Calculated properties

formula & space group & case & functional & remark & transverse Lorentz-force magnetoresistance Δρ/ρ (mean over three axes, B × MFP = 100 T nm) [%] & transverse Lorentz-force magnetoresistance Δρ/ρ (mean over three axes, B × MFP = 1000 T nm) [%] & orbital Δρ/ρ (B ∥ I, three-axis average, Bℓ = 100 T nm) [%] & orbital Δρ/ρ (B ∥ I, three-axis average, Bℓ = 1000 T nm) [%] \\
\hline
K3Hg11 & Immm & r2SCAN structure, axes a < b < c & LAK + Boltzmann transport with a constant mean free path & not checked against measurements & 6.6 & 120 & 3.9 & 47 \\